DFT results

* ordered AlP0.5Sb0.5 (space group R3m, rhombohedral), at 2 GPa: LAK volume 25 Å3/atom
* Cd3SeTe2 (space group I-4m2), -1.6% biaxial strain in the (001) plane: bond-order (force field) strain energy per atom 2.692 meV/atom, average in-plane normal stress (+ tensile, − compressive) -0.834 GPa
* BeZnO2 (space group Pmn21, orthorhombic), -1% biaxial strain in the (001) plane: SevenNet-l3i5 (machine-learned potential) strain energy per atom 1.890 meV/atom, average in-plane normal stress (+ tensile, − compressive) -3.287 GPa
* ordered Sn0.1875Si0.3125Ge0.5 (space group Pmm2, orthorhombic): PET-MAD-S 1.6 (machine-learned potential) lowest optical-branch frequency at the BZ center (negative for an imaginary mode) 46.18 cm^-1
* K3Cl2Br (space group P-6m2, hexagonal): MS2 volume 33 Å3/atom
* RbKCa2F6 (space group Fm-3m): HSE06@PBE computed min. direct gap 8.564 eV
* SbVN2Cl2, nanosheet, -0.8% biaxial strain in its plane: DFT-LDA work function 5.9 eV
* Co2AgCu2 (space group R-3m, rhombohedral), +1.2% biaxial strain in the (0001) plane: EAM (force field) volume 13 Å3/atom
* Au3Bi2 (space group P-3m1): DFT (PBE) ρ_calc 13.32 g/cc, average nearest-neighbor distance 2.866 Å
* Re3Co5 (space group Pmm2, orthorhombic), -1.2% biaxial strain in the (010) plane: DFT (PBEsol) distance from Re to its farthest first-shell neighbor 2.735 Å, lattice strain perpendicular to the (010) planes 0.865 %
* YCoGa5 (space group P4/mmm, tetragonal), at 3 GPa: DFT (PBE) lowest optical-branch frequency at the BZ center (negative for an imaginary mode) 87.51 cm^-1
* CsRbSnBr3I3 (space group C2, monoclinic): rSCAN mh* (harmonic average over directions) 0.889 m0
* LuInAl2As4 (space group P4/mmm, tetragonal): LAK electronic DOS in a window of about ±0.2 eV centered on the Fermi energy 0.283 states/eV per atom
* ScHfFe4 (space group F-43m, cubic): rev-vdW-DF2 electronic DOS in a window of about ±0.2 eV centered on the Fermi energy 0.823 states/eV per atom, degree of spin polarisation around EF 17.07 %, largest single-site spin moment (m_max) 1.655 μB
* HfTa2Nb2N5 (space group R3m, rhombohedral): PET-OMat-S (machine-learned potential) formation enthalpy -1.1 eV atom⁻¹
* GeZnO2 (space group P4/nmm, tetragonal): DFT (PBEsol) lattice constant a 3.810 Å, length of lattice vector c 8.039 Å, ρ_calc 4.838 g/cc, average nearest-neighbor distance 2.047 Å